First-principles data

Mg-site Pb in MgO (magnesium oxide) (charge +2, atom: Mg with 6 O at 2.04 to 2.17 Å, 3.1 Å from the defect) was studied in r2SCAN, where its Mg Bader charge q (ground state) equals 1.67 e and its Bader charge difference Δq of Mg (defective minus pristine crystal) equals 0.00 e.